* unsupported 6-cation-layer (101) slab cleaved from ferroelectric o-HfO2 (Pca21), P ∥ c, 3 H2O(ads) per face and 1 H⁺ transferred (+ face → − face) per 36 Å² cell: LDA on r2SCAN+rVV10 geometries (remark: not checked against measurements; sensitive to the arrangement of H) vacuum level offset ΔE_vac (positive polar face minus negative polar face) -0.24 eV
* unsupported 5-cation-layer (101) slab cleaved from ferroelectric o-Hf0.5Zr0.5O2 (Pca21), spontaneous polarization along c, Hf/Zr/Hf/Zr plane sequence, bare slab: PBEsol on r2SCAN+rVV10 geometries (remark: not checked against measurements; it may have no barrier to the lower form; only metastable) vacuum level offset ΔE_vac (positive polar face minus negative polar face) -0.95 eV
* unsupported 8-cation-layer (011) slab cleaved from ferroelectric o-ZrO2 (Pca21), top and bottom surfaces each with 1 adsorbed NH3 per 38 Å² cell, polar direction c: PBEsol on r2SCAN+rVV10 geometries (remark: not checked against measurements; it may have no barrier to the lower form; sensitive to the arrangement of H; only metastable) vacuum level offset ΔE_vac (positive polar face minus negative polar face) -1.78 eV